Calculated properties

NaAg2 in Fd-3m (r2SCAN structure) was studied in PBEsol + Boltzmann transport with a constant mean free path (remark: not checked against measurements), where its transverse orbital magnetoresistance ratio averaged over three axes for field times mean free path of 100 T nm equals 1.1 %, its transverse orbital magnetoresistance ratio averaged over three axes for field times mean free path of 1000 T nm equals 36 %, its longitudinal orbital MR (three-axis average, field × mean free path = 100 T nm) equals 0.42 % and its longitudinal orbital MR (three-axis average, field × mean free path = 1000 T nm) equals 22 %.
Sn substituting for Mo in free-standing monolayer 2H-MoSe₂ was studied in dielectric-dependent range-separated hybrid r2SCAN, where its favoured charge state q for EF in the middle of the gap equals 0.00 e, its highest stable charge state equals 1 e and its lower limit of the stable charge-state range equals -2 e.
Within HISS, near-interface oxygen vacancy in a-Al₂O₃/a-InGa₃Zn₂O₈ (0.3 Å into the amorphous InGa3Zn2O8 from interface 1, at a site bonded to 1 Al + 1 Ga + 1 Zn) (remark: one site in one model; one charge is only metastable; the glass itself may hold the carrier; includes a wider rearrangement of the stack; not converged with the cell's size; a lower structure may be missing; the same calculation in HSE06 missed its lab check) is found to have an ε(+2/+1) − E_VBM, a-InGa₃Zn₂O₈ of 4.44 eV.
Within r2SCAN+rVV10, the reaction Ti(NMe2)4 → C8H23N4Ti* + H* (by C-H scission; Ti(NMe2)4 = tetrakis(dimethylamido)titanium) on bare W(110) slab (1.13 nm² cell) (remark: this method missed its lab check on barriers) is found to have a reaction barrier from the adsorbed state of 0.36 eV and a ΔE‡ relative to the separated reactants of -3.48 eV.
Within scalar-relativistic r2SCAN, an isolated Te⁰–Cs⁰ atom pair (lowest electronic state found, positive if the Cs end is positive) is found to have a dipole moment at R = 2.4 Å of 6.27 D, a dipole moment at R = 2.6 Å of 7.45 D and a dipole moment at R = 2.8 Å of 8.52 D.
A C atom (bonded to 3 H and N; one of 8 alike) of intact adsorbed Sn(NMe2)4 on Ir(111) surface with a 1/4 ML (2×2) oxygen overlayer in fcc hollow sites (coverage 0.98 per nm²) was studied in PBEsol ΔSCF on r2SCAN+rVV10 geometries (remark: not checked against measurements; partly dissociated, with a bond stretched by over 18%), where its C 1s core-level shift (CLS) from C bonded to 3 H and one N in the isolated Sn(NMe2)4 molecule, aligned to the vacuum level by adding the adsorbate-free slab's work function equals -0.89 eV.
Within HSE06-D3(BJ)//r2SCAN+rVV10, aniline adsorbed on β-Si₃N₄(0001) surface with OH and NH densities of 6.0 and 6.0 nm⁻², respectively (1.50 nm² cell) (remark: not checked against measurements; the slab has a lower form) is found to have an energy change on adsorption of the intact molecule (negative if bound) of -0.83 eV.
an O vacancy holding one H in amorphous In-Ga-Zn oxide (In:Ga:Zn = 3:1:2) (mean over sites, Fermi level at the conduction band minimum, against ½O2 and ½H2) was studied in HSE06 hybrid DFT (remark: a learned potential made the glass; not checked against measurements; some of its traps are shallow in r2SCAN, and may ionise in a larger cell), where its E_f (q = -1) equals 4.72 eV.
the ZnCl₂ adsorbate on Co(0001) was studied in detailed balance with unit sticking on RPBE//rev-vdW-DF2 (remark: the same calculation in rev-vdW-DF2 missed its lab check on binding energies; some starts fell apart, so it may be short-lived), where its lg(k_des/s⁻¹) at T = 200 °C equals 10.3, its lg(k_des/s⁻¹) at T = 300 °C equals 11.0 and its lg(k_des/s⁻¹) at T = 400 °C equals 11.6.
CH3 adsorbed on Al/Ni-terminated NiAl(110) precovered with 5.3 CH3 per nm² (0.94 nm² cell) was studied in RPBE//rev-vdW-DF2 (remark: the same calculation in rev-vdW-DF2 missed its lab check on clean surfaces), where its surface binding energy of the adsorbate, Eb (negative if bound) equals -1.11 eV and its coverage-induced change in adsorption energy from the clean surface (positive if weaker) equals 0.01 eV.
An In atom (bonded to 4 O and 1 H; to 5 O without the defect; 1.99 Å from the defect) at an O vacancy holding two H (charge +2; as one H on metal and a hydroxyl; the missing O was bonded to 2 In, 1 Ga and 1 Zn; nearest metals Ga at 1.7 Å, In at 2.2 Å, Zn at 2.6 Å, In at 2.7 Å and Ga at 3.7 Å) in amorphous mixed oxide of indium, gallium and zinc in the atomic proportions 1:3:2 was studied in r2SCAN meta-GGA (remark: such values missed their lab check, which had only other elements; a learned potential made the glass), where its C_Q (e²qQ/h) of ¹¹⁵In equals -303 MHz and its η (EFG) equals 0.02.
the gas-phase dissociative electron attachment e⁻ + AlMe2(NHtBu) → AlMe2⁻ + NHtBu was studied in r2SCAN-D4//ωB97X-D3(BJ) (remark: not checked against measurements), where its thermochemical threshold Eth(0 K) equals 3.38 eV.
the gas-phase dissociation HfCp(NH2)3 → Hf(NH2)3 + Cp was studied in PBE0-D3(BJ)//ωB97X-D3(BJ) (remark: not checked against measurements), where its bond cleavage energy at 0 K equals 4.20 eV.
the vapor-phase elimination of atomic F from SiHFCl to give SiHCl was studied in ωB97M-V//ωB97X-D3(BJ) (remark: not checked against measurements), where its bond cleavage energy at 0 K equals 4.97 eV.
Within DFT (PBEsol), Hf-alloyed SrTiO₃ perovskite with 1 Hf on the Ti sublattice per 4 formula units ((111) film clamped to the lattice of SrRuO3, space group P1, pseudocubic axes a ≤ b ≤ c) (remark: not checked against measurements; for one orientation of the dopants; omits the quantum motion that keeps real SrTiO3 non-polar; includes local shifts around the defects) is found to have a mean Ti polar displacement ⟨ua⟩ of 0.030 Å, an average b-axis polar displacement of titanium atoms of 0.030 Å and a c component of the average Ti polar displacement of 0.072 Å.
the dissociation of adsorbed CH₃NH₂ into adsorbed CH₂NH₂ and H on the Al/Sc-terminated Al₃Sc(111) surface was studied in r2SCAN+rVV10//rev-vdW-DF2 (remark: not checked against measurements), where its energy of reaction with all species adsorbed separately equals 0.09 eV.
Within ωB97M-V//ωB97X-D3(BJ), the gas-phase dissociation AlHMeCl⁺ → AlMeCl⁺ + H (remark: not checked against measurements) is found to have a dissociation energy at 0 K of 0.60 eV.
Within RPBE//rev-vdW-DF2, a layer of CH₃C adsorbed on the nitrogen-terminated (101̄1) face of epsilon-TaN (1.12 nm² cell) (remark: not checked against measurements) is found to have an average formation energy per adsorbate at a coverage of 0.9 nm⁻², relative to gas-phase CH₄ and H₂ of 1.42 eV, an average formation energy per adsorbate at a coverage of 3.6 nm⁻², relative to gas-phase CH₄ and H₂ of 1.48 eV, an average formation energy per adsorbate at a coverage of 5.4 nm⁻², relative to gas-phase CH₄ and H₂ of 2.20 eV, an average formation energy per adsorbate at a coverage of 6.3 nm⁻², relative to gas-phase CH₄ and H₂ of 2.45 eV and an average formation energy per adsorbate at a coverage of 7.1 nm⁻², relative to gas-phase CH₄ and H₂ of 2.65 eV.
the reaction CH₂CHCCH(a) → CHCHCCH(a) + H(a) on IrSi(011), Si termination, b < a < c axis convention was studied in RPBE//rev-vdW-DF2, where its forward activation barrier from the adsorbed reactant equals 0.78 eV and its transition-state level on the energy profile, with the gas-phase reactant as zero equals -0.88 eV.
interstitial N at the coincidence interface of RuAl(110) with Ti(0001) (most stable site, one solute atom per 1.26 nm², matched at 10:18 surface cells, rotated by 5.3°, Ti strained by -2.2% and -4.2%) was studied in r2SCAN meta-GGA (remark: an idealized interface, with no sites tried inside the Ti), where its minimum N-Al distance from the solute equals 1.91 Å, its minimum N-Ti distance from the solute equals 1.97 Å, its minimum N-Ru distance from the solute equals 2.09 Å and its Voronoi volume VV of solute N equals 8.3 Å³.
Within RPBE//rev-vdW-DF2, HCN adsorbed on Si-terminated PtSi(011) (axes b < a < c) (remark: the same calculation in rev-vdW-DF2 missed its lab check on binding energies) is found to have a harmonic free energy of adsorption at 10 Pa and 200 °C of 0.48 eV, a harmonic free energy of adsorption at 10 Pa and 300 °C of 0.73 eV and a harmonic free energy of adsorption at 10 Pa and 400 °C of 0.98 eV.
Within RPBE//r2SCAN+rVV10, the etch step (*Ge)2Si(OH)2 + H2O(g) + H2O(g) → (*Ge)Si(OH)3 + *GeH + H2O(g) (H2O breaking the Si-Ge back bond, with a second H2O as the proton's relay; once the site has reacted with 1 H2O) on hydrogen-passivated Si₀.₅Ge₀.₅(100)-2×1 surface with a single H bonded to every dimer atom (at the Si that starts bonded to O at 1.64, O at 1.65, Ge at 2.38 and Ge at 2.39 Å, whose 2.38 Å bond breaks, 1.22 nm² cell) (remark: r2SCAN+rVV10 missed its lab check on barriers; a higher saddle may lie on the way; one random arrangement of the alloy; the saddle covers only part of the step) is found to have an activation energy Ea with respect to the adsorbed reactant state of 1.61 eV, a saddle-point energy relative to the separated-reactant asymptote of 1.14 eV and an activation energy of the reverse reaction starting from the adsorbed products of 1.33 eV.
Within DD-r2SCAN, V_In in CuAu-I ordered InGaAs₂ in P4̄m2, #115 (an ordered alloy, in its lowest form at each charge) (remark: not checked against measurements) is found to have a minimum principal component of the elastic dipole tensor for q = 0 (positive = expansive) of -10.3 eV, a second-largest principal component of the elastic dipole tensor for charge state 0 (positive if the defect expands the lattice) of -9.8 eV and an elastic dipole tensor, max. principal value (q = 0, > 0 for expansion) of -3.7 eV.
Within PBEsol ΔSCF on r2SCAN+rVV10 geometries, a B atom (in B2H5; bonded to 4 H and B) of reacted B2H6 (split into B2H5 (on O) and H (on Ga)) on amorphous InGaZnO₄ surface at a coverage of 6.9 OH per nm² (coverage 0.86 per nm²) (remark: not checked against measurements; one small patch, and a learned potential made the glass; the surface is metastable, as it has a lower form; other products may be lower) is found to have a ΔBE(B 1s) vs. B bonded to 4 H and B in B₂H₆(g) of -2.17 eV.